DFT results

* CsPb2GaO6 (C2/m): r2SCAN+rVV10 formation energy per atom -1.40 eV atom⁻¹